Calculated properties

Q: What does TASK give for interstitial H near the interface of Al2O3 on As-terminated In0.5Ga0.5As(001) (1.2 Å into the In0.5Ga0.5As from interface 2, the lower As-terminated (001) face of In0.5Ga0.5As against Al2O3, bonded to 1 As at charge +1, bonded to 1 As at charge -1) (remark: one site in one model; includes a wider rearrangement of the stack; the same calculation in HSE06 missed its lab check)?
A: The Fermi level position above the In$_{0.5}$Ga$_{0.5}$As VBM where the stable charge state changes between +1 and -1 is 0.47 eV.